We ran r2SCAN on PbB2ZrS5O in P1, No. 1 and found that its crystal density is 4.028 g/cc, its mean NN distance is 1.846 Å, its a-axis lattice constant is 5.853 Å, its cell parameter along the b axis is 5.907 Å, its c is 7.339 Å and its average O nearest-neighbor distance is 1.342 Å.
We ran PBEsol on WGeSi in P-62m and found that its crystal density is 10.45 g/cc, its mean NN distance is 2.545 Å, its a-axis lattice constant is 6.868 Å, its c is 3.321 Å and its average distance from the W site to its 12 nearest neighbors is 2.814 Å.
We ran r2SCAN on Sc2Ga3N5 in Imm2, No. 44 and found that its crystal density is 4.887 g/cc, its mean NN distance is 1.980 Å, its a-axis lattice constant is 3.282 Å, its cell parameter along the b axis is 16.70 Å, its c is 4.576 Å and its average distance from the Ga site to its 4 nearest neighbors is 1.969 Å.
We ran r2SCAN on Sr2AgGa3 in Pmm2, No. 25 and found that its crystal density is 5.236 g/cc, its mean NN distance is 2.827 Å, its a-axis lattice constant is 4.372 Å, its cell parameter along the b axis is 4.561 Å, its c is 7.831 Å and its average distance from the Ag site to its 3 nearest neighbors is 2.622 Å.